DFT results

ωB97M-V//ωB97X-D3(BJ) predicts that the product complex of the gas-phase ligand exchange Al(CH3)2Cl + AlCl3 → Al(CH3)Cl2 + Al(CH3)Cl2 (singlet) (remark: not checked against measurements) has a ΔH_298 with respect to the isolated reactants of -146.2 kJ mol⁻¹.

PBE0-D3(BJ)//ωB97X-D3(BJ) gives the post-reaction complex of the ligand exchange RhCl(CO)2 + Zn(C2H5)2 → Rh(C2H5)(CO)2 + Zn(C2H5)Cl in the gas phase (S = 0) (remark: not checked against measurements) a ΔH_298 with respect to the isolated reactants of -160.0 kJ mol⁻¹.

r²SCAN-D4//ωB97X-D3(BJ) predicts that the complex formed between TiF4 and SiCl3 prior to the gas-phase abstraction yielding TiF3 and SiCl3F (spin multiplicity 2) (remark: not checked against measurements) has a ΔH_298 with respect to the isolated reactants of -9.4 kJ mol⁻¹.

r²SCAN-D4//ωB97X-D3(BJ) gives the reactant-complex minimum on the gas-phase potential energy surface for the oxidative addition RuCl4 + NH3 → RuH(NH2)Cl4 (S = 0) (remark: not checked against measurements; a ground state's spin is unsure) a ΔH_298 with respect to the isolated reactants of -107.0 kJ mol⁻¹.